First-principles data

Calculations on an O atom (bonded to 3 In and 1 Ga; 3.58 Å from the defect) at interstitial H (charge -1; as H on metal; nearest metals Ga at 1.5 Å, In at 2.0 Å, In at 2.8 Å, Ga at 3.1 Å and In at 3.5 Å) in amorphous In-Ga oxide (In:Ga = 1:1) with LAK on r2SCAN geometries (remark: such values missed their lab check; a learned potential made the glass; usually not the lowest form at this charge) yield a quadrupole coupling C_Q of ¹⁷O of 1.75 MHz.

With HSE06 on r2SCAN geometries, we obtain for an O atom (bonded to 1 In and 3 Zn; 3.80 Å from the defect) at an O vacancy (charge 0; the missing O was bonded to 2 In and 1 Zn; nearest metals In at 2.0 Å, In at 2.1 Å, Zn at 2.6 Å, Zn at 2.8 Å and Zn at 3.4 Å) in a-InZnO (In:Zn = 1:3) (remark: such values missed their lab check; a learned potential made the glass; it may ionize in a larger cell) a quadrupole coupling C_Q of ¹⁷O of 2.98 MHz.

Calculations on an O atom (bonded to 4 In; to 3 In without the defect; 3.73 Å from the defect) at interstitial H (charge -1; as a hydroxyl; nearest metals In at 2.6 Å, In at 2.6 Å, In at 2.7 Å, Ga at 3.1 Å and In at 3.1 Å) in amorphous mixed oxide of indium, gallium and zinc in the atomic proportions 4:1:1 with LAK on r2SCAN geometries (remark: such values missed their lab check; a learned potential made the glass; metals trap two of the electrons, and in HSE06 such forms are almost never as stable as charge +1; includes a lasting rearrangement of the glass) yield a quadrupole coupling C_Q of ¹⁷O of 2.34 MHz.

Calculations on an O atom (bonded to 1 In and 3 Ga at 1.90 to 2.56 Å) in amorphous mixed oxide of indium, gallium and zinc in the atomic proportions 2:3:1 (defect-free, quenched sample 5) with HSE06 on r2SCAN geometries (remark: such values missed their lab check; a learned potential made the glass; the sign means little, as η is near 1) yield a quadrupole coupling C_Q of ¹⁷O of 2.06 MHz.

Calculations on an O atom (bonded to 2 In and 2 Zn; 3.26 Å from the defect) at an O vacancy holding one H (charge -1; as H on metal; the missing O was bonded to 1 In and 3 Zn; nearest metals Zn at 1.7 Å, Zn at 1.9 Å, Zn at 2.0 Å, In at 2.4 Å and Zn at 3.6 Å) in amorphous mixed oxide of indium, gallium and zinc in the atomic proportions 1:1:4 with DFT (r2SCAN) (remark: such values missed their lab check; a learned potential made the glass; it may ionize in a larger cell; metals trap two of the electrons, and in HSE06 such forms are almost never as stable as charge +1; includes a lasting rearrangement of the glass) yield a quadrupole coupling C_Q of ¹⁷O of -1.91 MHz and a field-gradient asymmetry η of 0.50.

With DFT (r2SCAN), we obtain for an O atom (bonded to 3 Ga; 2.30 Å from the defect) at an O vacancy with one H 2.0 Å away (charge -1; as H on metal; the missing O was bonded to 1 In and 2 Ga; the metals nearest to the vacant site are Ga at 1.5 Å, In at 1.6 Å, Ga at 2.3 Å, Ga at 3.3 Å and Zn at 3.6 Å) in amorphous mixed oxide of indium, gallium and zinc in the atomic proportions 1:4:1 (remark: such values missed their lab check; a learned potential made the glass; metals trap two of the electrons, and in HSE06 such forms are almost never as stable as charge +1) a quadrupole coupling C_Q of ¹⁷O of 7.17 MHz and a field-gradient asymmetry η of 0.15.

Calculations on an O atom (bonded to 1 In, 2 Ga and 1 Zn; 3.65 Å from the defect) at interstitial H (charge +1; as a hydroxyl; nearest metals Ga at 2.5 Å, Ga at 2.5 Å, Zn at 2.9 Å, In at 3.0 Å and In at 3.9 Å) in amorphous mixed oxide of indium, gallium and zinc in the atomic proportions 1:2:1 with HSE06 on r2SCAN geometries (remark: such values missed their lab check; a learned potential made the glass) yield a quadrupole coupling C_Q of ¹⁷O of -3.16 MHz.

With HSE06 on r2SCAN geometries, we obtain for an O atom (bonded to 2 Ga and 1 Zn at 1.84 to 1.98 Å) in a-GaZnO (Ga:Zn = 5:1) (defect-free, quenched sample 7) (remark: such values missed their lab check; a learned potential made the glass) a quadrupole coupling C_Q of ¹⁷O of 5.64 MHz.

With DFT (r2SCAN), we obtain for an O atom (bonded to 2 In and 2 Zn; 3.63 Å from the defect) at an O vacancy (charge +2; the missing O was bonded to 2 In and 2 Zn; nearest metals Zn at 1.7 Å, In at 2.2 Å, In at 2.3 Å, Zn at 2.9 Å and Zn at 3.2 Å) in a-InZnO (In:Zn = 1:2) (remark: such values missed their lab check; a learned potential made the glass; the sign means little, as η is near 1) a quadrupole coupling C_Q of ¹⁷O of 1.90 MHz and a field-gradient asymmetry η of 0.91.

With LAK on r2SCAN geometries, we obtain for an O atom (bonded to 1 In and 2 Ga; 3.97 Å from the defect) at interstitial H (charge -1; as a hydroxyl; nearest metals Ga at 2.6 Å, Ga at 2.7 Å, Ga at 2.8 Å, Ga at 2.9 Å and Ga at 3.0 Å) in a-InGaO (In:Ga = 1:5) (remark: such values missed their lab check; a learned potential made the glass; metals trap two of the electrons, and in HSE06 such forms are almost never as stable as charge +1; includes a lasting rearrangement of the glass) a quadrupole coupling C_Q of ¹⁷O of 6.07 MHz.

Calculations on an O atom (bonded to 4 Ga; to 3 Ga without the defect; 3.95 Å from the defect) at interstitial H (charge +1; as a hydroxyl; nearest metals Ga at 2.3 Å, Ga at 2.4 Å, Ga at 2.4 Å, Ga at 2.5 Å and Ga at 2.9 Å) in Ga2O3 with an amorphous structure with DFT (r2SCAN) (remark: such values missed their lab check; a learned potential made the glass) yield a quadrupole coupling C_Q of ¹⁷O of 1.89 MHz and a field-gradient asymmetry η of 0.49.

With LAK on r2SCAN geometries, we obtain for an O atom (bonded to 1 Ga and 3 Zn; 3.48 Å from the defect) at an O vacancy holding two H (charge 0; as two H on metals; the missing O was bonded to 1 Ga and 3 Zn; nearest metals Zn at 2.0 Å, Ga at 2.2 Å, Zn at 2.3 Å, Zn at 2.3 Å and Ga at 3.3 Å) in a-GaZnO (Ga:Zn = 1:2) (remark: such values missed their lab check; a learned potential made the glass) a quadrupole coupling C_Q of ¹⁷O of 3.24 MHz.